{"compound": "wurtzite BrLi", "measured": "BrLi (NaCl structure, Fm-3m): shear modulus = 15.02 GPa (polycrystal, 298 K, Voigt-Reuss-Hill average of single-crystal constants, from single-crystal elastic constants), Young's modulus = 37.67 GPa (polycrystal, 298 K, Voigt-Reuss-Hill average of single-crystal constants, from single-crystal elastic constants)", "method": "r²SCAN+D3(BJ)", "Voigt–Reuss–Hill shear modulus [GPa]": 7.24, "aggregate Young's modulus Y (VRH) [GPa]": 19.65, "elastic stiffness constant C11 [GPa]": 32.80, "elastic stiffness constant C12 [GPa]": 18.96, "elastic stiffness constant C13 [GPa]": 16.88}
{"compound": "rock-salt SrS", "space_group": "Fm-3m", "method": "SevenNet-l3i5 (machine-learned potential)", "Voigt–Reuss–Hill shear modulus [GPa]": 26.32, "aggregate Young's modulus Y (VRH) [GPa]": 66.70, "elastic stiffness constant C11 [GPa]": 97.84, "elastic stiffness constant C12 [GPa]": 22.66, "elastic stiffness constant C44 [GPa]": 20.67, "isotropic Poisson ratio (VRH)": 0.267}
{"compound": "monoclinic C5GeSi5Sn", "space_group": "Cm", "method": "MACE-MPA-0 (machine-learned potential)", "Voigt–Reuss–Hill shear modulus [GPa]": 80.59, "aggregate Young's modulus Y (VRH) [GPa]": 204.1}
{"compound": "AlB2PAs2", "space_group": "P3m1", "method": "MACE-MPA-0 (machine-learned potential)", "Voigt–Reuss–Hill shear modulus [GPa]": 45.40, "aggregate Young's modulus Y (VRH) [GPa]": 116.1, "elastic stiffness constant C11 [GPa]": 148.6, "elastic stiffness constant C12 [GPa]": 50.05, "elastic stiffness constant C13 [GPa]": 49.98, "elastic stiffness constant C33 [GPa]": 194.0}